DFT results

According to r²SCAN+rVV10, BL InSb2S4Cl has a work of separation of 0.402 J/m², a shear stiffness of 17.9 GPa/nm and a gap between the layers' outermost nuclei of 1.751 Å. At the r²SCAN+rVV10 level, Fd-3m Si(110) on R-3m KPrO2(10-14) shows a work of separation of 0.96 J/m², a shortest distance across of 1.62 Å and an interface dipole of 2.31 eV. At the HSE06 level, the tetragonal CuInTe2(110)/cubic GaSb(110) heterojunction (remark: this method missed its lab check) shows a conduction offset (film less substrate) of -0.15 eV. According to r²SCAN with HSE06 band edges, NbSi2 on BP(001) (remark: this method failed a lab check: a barrier's change between two contacts on one III–V crystal; this method failed a lab check: a barrier's change between two nitrides or other such compounds on Si or Ge) has an electron barrier of 1.21 eV and a hole barrier of 0.74 eV. According to r²SCAN+rVV10, the rhombohedral Bi2Te3(0001)/tetragonal BaTe3(100) interface has a work of separation of 0.30 J/m², a shortest distance across of 3.38 Å and an interface dipole of -0.13 eV. At the r²SCAN with HSE06 band edges level, Lu3Pd on amorphous HfO2 (remark: a learned potential made the glass; doubtful) shows a hole barrier of 4.616 eV. At the HSE06 + SOC level, Al0.5Ga0.5As0.0625Sb0.9375/InAs, pseudomorphic on InAs(001) shows an electron barrier from the first layer into the second of -1.272 eV, a hole barrier from the first layer into the second of 0.368 eV, a theoretical first layer's gap of 1.204 eV and a theoretical second layer's gap of 0.300 eV. At the r²SCAN+rVV10 level, Fm-3m SnTe(111) on Fddd RuAl2(001) shows a work of separation of 1.46 J/m², a shortest distance across of 2.60 Å and an interface dipole of -0.18 eV. At the r²SCAN+rVV10 level, Pnma TiSi(001) on P-3m1 HfSe2(0001) shows a shortest distance across of 2.64 Å and an interface dipole of -1.05 eV. According to r²SCAN+rVV10 with HSE06 band edges, the trigonal Nd2O3(01-11)/orthorhombic ZrO2(100) heterojunction (remark: 4f levels left out) has a valence offset (film less substrate) of 1.04 eV and a conduction offset (film less substrate) of 0.81 eV. At the r2SCAN level, Al in place of Si at the interface of NiSi(212) on Si(001) (1.69×10¹⁴ per cm²) (remark: a nearly equal site gives another shift; the contact is strongly strained; an idealized interface; this method failed its lab check) shows an energy relative to the main interface site (in place of Si, in the interior of NiSi) of 0.26 eV. At the r2SCAN level, the HfN/Ge(100) contact shows an interface energy of 1.46 J/m². At the r²SCAN+rVV10 with HSE06 band edges level, cubic MgAg(100) on an orthorhombic AlGaN2(010) [wurtzite (10-10)] substrate (remark: this method failed a lab check: a barrier's change between two metals on one substrate) shows an electron barrier of 1.77 eV and a hole barrier of 2.62 eV. According to r²SCAN+rVV10, the orthorhombic TiSi(210)/tetragonal HgI2(001) interface has a shortest distance across of 2.66 Å and an interface dipole of -0.50 eV. At the r²SCAN+rVV10 level, the orthorhombic YF3(010)/tetragonal ZnSnSb2(110) interface shows a work of separation of 0.31 J/m², a shortest distance across of 2.53 Å and an interface dipole of 0.01 eV. According to r²SCAN+rVV10 with HSE06 band edges, the tetragonal CuGaSe2(101)/tetragonal CuInS2(101) heterojunction, lattice match 2 (remark: not checked against measurements) has a valence offset (film less substrate) of 0.23 eV and a conduction offset (film less substrate) of 0.40 eV.